rigid-ion Morse (force field) run on MgO3Zr [Cm, no. 8], under biaxial strain of -3.6% in the (001) plane, other dimensions fixed finished: energy relative to the unstrained cell = 42.06 meV/atom, mean in-plane stress, positive in tension = -16.50 GPa
DFT-PBEsol run on Cl6CsGe2Rb [Pm, no. 6], uniaxially strained by -1.6% along [100] finished: energy relative to the unstrained cell = 0.622 meV/atom, uniaxial stress, positive in tension = -0.269 GPa
MACE-MPA-0 (machine-learned potential) run on O3W [P1, no. 1], biaxially strained by -2.25% in the (001) plane (remark: doubtful) finished: energy relative to the unstrained cell = 8.568 meV/atom, mean in-plane stress, positive in tension = -3.887 GPa
rigid-ion Morse (force field) run on Ba2SnTiO6 [P4/mmm], +1% uniaxial strain along [100] finished: energy relative to the unstrained cell = 0.719 meV/atom, uniaxial stress, positive in tension = 1.700 GPa